Simulation summary

ordered Al₀.₇₅In₀.₂₅N [P4̄3m, no. 215] by PBE0 (remark: doubtful: it includes the strain energy of another functional's geometry) -> ΔH_mix relative to AlN (F4̄3m) and InN (F4̄3m) 58.69 meV per atom
ordered Al₀.₅In₀.₅N [P4̄m2, no. 115] by r²SCAN+rVV10 (remark: doubtful: it includes the strain energy of another functional's geometry) -> ΔH_mix relative to AlN (F4̄3m) and InN (F4̄3m) 60.75 meV per atom